formula  space group  system  theory  result  measured
Hf2NbTiO8  P-4m2  -  DFT-PBEsol  density 8.325 g/cm^3; mean nearest-neighbour distance 2.009 Å; a-axis lattice constant 3.507 Å; lattice parameter c 10.15 Å; mean distance between the niobium site and the 4 closest atoms 1.999 Å  -
monoclinic Ni<sub>3</sub>Sn<sub>3</sub>In  Cm, No. 8  -  DFT-PBE  density 8.350 g/cm^3; mean nearest-neighbour distance 2.603 Å; a-axis lattice constant 12.40 Å; unit-cell edge length b 4.118 Å; lattice parameter c 5.223 Å; lattice parameter β (conventional cell) 105.2 deg  -
ZnPb3O4  I4mm  -  PBE+D3(BJ)  density 8.151 g/cm^3; mean nearest-neighbour distance 2.139 Å; a-axis lattice constant 5.694 Å; mean distance between the lead site and the 4 closest atoms 2.347 Å  -
monoclinic Zn<sub>4</sub>SiS<sub>6</sub>  Cc, No. 9  -  DFT-PBEsol  density 3.788 g/cm^3; mean nearest-neighbour distance 2.238 Å; a-axis lattice constant 11.57 Å; unit-cell edge length b 6.706 Å; lattice parameter c 11.55 Å; lattice parameter β (conventional cell) 109.5 deg  -
rhombohedral InSb<sub>3</sub>Se<sub>6</sub>  R3m, No. 160  -  PBE+D3(BJ)  density 6.104 g/cm^3; mean nearest-neighbour distance 2.802 Å; a-axis lattice constant 4.019 Å; lattice parameter c 55.65 Å; mean distance between the Se site and its first-shell neighbors 2.866 Å  -
hexagonal molybdenum monoarsenide  P6<sub>3</sub>/mmc, No. 194  -  DFT-PBEsol  density 8.953 g/cm^3; mean nearest-neighbour distance 2.540 Å; a-axis lattice constant 3.303 Å; lattice parameter c 6.708 Å; mean distance between the arsenic site and the 6 closest atoms 2.540 Å  -
tetragonal Cd<sub>4</sub>CI<sub>4</sub>  I4/mmm, No. 139  -  DFT (r2SCAN)  density 6.783 g/cm^3; mean nearest-neighbour distance 2.803 Å; a-axis lattice constant 5.271 Å; lattice parameter c 17.08 Å; mean distance between the iodine site and the 4 closest atoms 3.223 Å  -
B1 zinc(II) oxide  -  -  PBE+D3(BJ)  density 6.787 g/cm^3; mean nearest-neighbour distance 2.151 Å; a-axis lattice constant 4.302 Å; mean distance between the zinc site and the 2 closest atoms 2.151 Å  density = 6.91 g/cm³ (rock salt), a = 4.275 Å (rocksalt, powder, 298 K, quenched to 1 bar, X-ray diffraction)
tetragonal ordered Hf<sub>0.25</sub>Zr<sub>0.75</sub>S<sub>2</sub>  I-42m, No. 121  -  DFT-PBE  density 4.684 g/cm^3; mean nearest-neighbour distance 2.519 Å; a-axis lattice constant 6.246 Å; lattice parameter c 12.88 Å; mean distance between the sulfur site and the 2 closest atoms 2.553 Å  -
cubic magnesium orthosilicate  Fd-3m, No. 227  (001) plane strained biaxially by -2%  DFT-PBEsol  density 3.612 g/cm^3; mean nearest-neighbour distance 1.773 Å; smallest first-neighbour distance of magnesium 2.028 Å; longest Mg bond length in the first coordination shell 2.086 Å; perpendicular strain ε<sub>⊥</sub> along the (001) normal 1.426 %  unstrained Mg2SiO4 (γ-spinel, Fd-3m): density = 3.548 g/cm³
monoclinic Fe<sub>9</sub>MnPtPd  Pm, No. 6  -  DFT-PBEsol  density 9.975 g/cm^3; mean nearest-neighbour distance 2.449 Å; a-axis lattice constant 5.002 Å; unit-cell edge length b 4.035 Å; lattice parameter c 7.087 Å; lattice parameter β (conventional cell) 91.08 deg  -
ZrSnS4  P-3m1  -  PBE+D3(BJ)  density 4.232 g/cm^3; mean nearest-neighbour distance 2.569 Å; a-axis lattice constant 3.649 Å; lattice parameter c 11.50 Å; mean distance between the zirconium site and the 6 closest atoms 2.561 Å  -
cubic ordered Ta<sub>0.5</sub>Nb<sub>0.5</sub>Co<sub>2</sub>  F-43m, No. 216  uniaxially strained by -1.6% along [001]  DFT-PBE  density 11.22 g/cm^3; mean nearest-neighbour distance 2.490 Å; smallest first-neighbour distance of tantalum 2.752 Å; longest Ta bond length in the first coordination shell 2.904 Å; avg. transverse strain ε<sub>T</sub> 0.523 %  -
half-Heusler MnPdSb  F-43m  spins alternating (111) planes  DFT-PBE  density 7.757 g/cm^3; mean nearest-neighbour distance 2.700 Å  -
rhombohedral Mg<sub>6</sub>WSeO<sub>12</sub>  R-3, No. 148  -  DFT-PBEsol  density 4.732 g/cm^3; mean nearest-neighbour distance 1.909 Å; a-axis lattice constant 8.503 Å; lattice parameter c 10.10 Å; mean distance between the selenium site and the 6 closest atoms 1.820 Å  -
trigonal Au<sub>3</sub>Pd<sub>4</sub>Sn<sub>2</sub>  P-3m1, No. 164  -  DFT-PBEsol  density 11.73 g/cm^3; mean nearest-neighbour distance 2.670 Å; a-axis lattice constant 4.068 Å; lattice parameter c 12.38 Å; mean distance between the Pd site and its first-shell neighbors 2.872 Å  -